First-principles data

| formula | space group | case | functional | remark | result |
|---|---|---|---|---|---|
| gaseous SiCl3(OSiH3) | - | name: trichloro(siloxy)silane | binary-encounter-Bethe (BEB) theory on G0W0 levels//ωB97X-D3(BJ) | not checked against measurements | total ionization cross section at an incident electron energy of 100 eV 17.1 Å²; total ionization cross section at an incident electron energy of 200 eV 13.3 Å²; total ionization cross section at an incident electron energy of 500 eV 7.68 Å²; total ionization cross section at an incident electron energy of 1000 eV 4.61 Å² |
| GaP | - | Ga$_{P}$ center, charge -1, spin 1/2, about Cs symmetry, nucleus: Ga with 3 P at 2.35 to 2.37 Å and 1 Ga at 2.52 Å, 2.52 Å from the atom with the most spin | r2SCAN on HSE06 geometries | - | spin density integrated over the atom's Voronoi cell 0.240 electrons |
| hydroxylated α-cristobalite SiO$_{2}$(101) (single silanols, 4.9 OH/nm²) | - | reaction O-H* + SnI4 → O-SnI3* + HI (first ligand exchange), 1.63 nm² cell | transition-state theory on HSE06-D3(BJ)//r2SCAN+rVV10 with a ωB97M-V cluster correction | r2SCAN+rVV10 missed its lab check on barriers | log10 of the gas-surface reaction rate per available site (s⁻¹) at a reactant partial pressure of 1 Torr and 100 °C -6.7; log10 of the gas-surface reaction rate per available site (s⁻¹) at a reactant partial pressure of 1 Torr and 200 °C -5.5; log10 of the gas-surface reaction rate per available site (s⁻¹) at a reactant partial pressure of 1 Torr and 300 °C -4.8; log10 of the gas-surface reaction rate per available site (s⁻¹) at a reactant partial pressure of 1 Torr and 400 °C -4.3; log_10 k(100 °C) for barrier crossing by the adsorbed reactant (k in s⁻¹) -5.7; log_10 k(200 °C) for barrier crossing by the adsorbed reactant (k in s⁻¹) -2.1 |
| cubic BAs | - | Be$_{i}$ center, in the lowest form on its migration path | PBEsol | not checked against measurements | defect relaxation volume in charge state +2 at E$_{F}$ = E$_{VBM}$ 7.1 Å³; ΔV$_{rel}$ (q = +2, E$_{F}$ = E$_{C}$) 4.8 Å³ |
| activated complex in the gas-phase protolytic reaction between Ga(CH$_{3}$O)(CH$_{3}$)$_{2}$ and CH$_{3}$OH that yields Ga(CH$_{3}$O)$_{2}$(CH$_{3}$) and CH$_{4}$ | - | singlet path | ωB97X-D3(BJ) | - | H-C distance (forming bond) 1.42 Å; Mayer bond index for the forming H-C bond 0.45 |
| Mo$_{2}$C | No. 60 | Y$_{Mo}$ center | RPBE on r2SCAN geometries | not checked against measurements | Y impurity formation energy, referenced to bulk Y and bulk Mo 0.70 eV |
| reactant-complex minimum on the gas-phase potential energy surface for the protolysis InF$_{3}$ + HN(CH$_{3}$)$_{2}$ → In(N(CH$_{3}$)$_{2}$)F$_{2}$ + HF | - | singlet | r2SCAN-D4//ωB97X-D3(BJ) | not checked against measurements | H(298 K) − ΣH(free reactants, 298 K) -160.2 kJ mol⁻¹ |
| ZnGaInO$_{4}$ | - | O recoil, layered, Ga/Zn-ordered structure, axes b < a < c, bonded to 1 Ga and 3 In, 182-atom cell at 0 K, kicked about 3° off [100], 62° from pointing at a bonded neighbour, on a line that passes 0.9 Å from the In atom 3.9 Å ahead | r2SCAN molecular dynamics | may be off, as a trajectory didn't conserve energy well | maximum kinetic energy of any atom other than the PKA at a recoil energy of 14.3 eV 1.0 eV |
| reactant adduct in the vapor-phase protolysis step Ga(CH$_{3}$)$_{3}$ + CH$_{3}$SH → Ga(CH$_{3}$S)(CH$_{3}$)$_{2}$ + CH$_{4}$ | - | singlet | ωB97X-D3(BJ) | - | length of the Ga–C bond that is cleaved in the reaction 1.99 Å; MBO of the Ga–C bond that breaks in the reaction 1.02; length of the H–S bond that is cleaved in the reaction 1.34 Å; MBO of the H–S bond that breaks in the reaction 0.96; r(Ga–S) for the bond made in the reaction 2.59 Å; MBO of the Ga–S bond that forms in the reaction 0.34 |
| Hf$_{2}$Si$_{2}$O$_{5}$N$_{2}$ glass | - | reaction Si-N + HBr → Si-Br + H-N of one molecule with one Si-N bond, at one 1.75 Å bond picked for a low transition state and as typical, with the attacked Si bonded to 2 O and 2 N, and the leaving N to 3 Si at angles of 110° and 120° to the bond | transition-state theory on r2SCAN+rVV10 | not checked against measurements; a learned potential made the glass; other bonds change too; the search is unsure in glasses with a metal; includes the molecule's move from another atom, where it may react more easily; the attacked bond doesn't fully break; a higher saddle may lie on the way; no tunnelling or back reaction | log₁₀ k (k in s⁻¹, from the reactant complex, 400 °C) 10.3; log₁₀ k (k in s⁻¹, from the reactant complex, 900 °C) 11.4 |
| 4H-SiC | No. 186 | Rh$_{Si}$ center, 4H polytype, charge 0, spin 1/2, on the hexagonal site of Si, about Cs symmetry, nucleus: Si with 4 C at 1.87 to 1.89 Å, 3.12 Å from the atom with the most spin, mean of 2 alike | PBEsol on HSE06 geometries | the isotropic part lacks core polarization | isotropic ²⁹Si hyperfine parameter A$_{iso}$ -21.9 MHz; silicon-29 dipolar hyperfine coupling constant (A∥ − A$_{iso}$)/2 -1.30 MHz |
| gas-phase reaction Ti(C5Me5)(OMe)3 → Ti(OMe)3 + C5Me5 | - | - | a collision-limit estimate on ωB97M(2)//PBE0-D3(BJ) | not checked against measurements | log10 of the upper limit to the high-pressure-limit rate constant (s⁻¹) at 200 °C -12.7; log10 of the upper limit to the high-pressure-limit rate constant (s⁻¹) at 300 °C -6.8; log10 of the upper limit to the high-pressure-limit rate constant (s⁻¹) at 400 °C -2.7 |